Computed values

## the fcc Cu(111) / bcc Mo(110) junction, the lowest in energy of 3 small samples, listed from the bottom up, matched at 10:8 surface cells, strained by up to 0.9%, each crystal's close-packed rows turned from the last one's by 6°, with about 50% of the atoms exchanged at random between the two interfacial planes
r2SCAN results
remark: the mixing is imposed, and needn't be stable
shortest Cu–Mo bond length at the Cu(bottom)/Mo(top) interface: 2.47 Å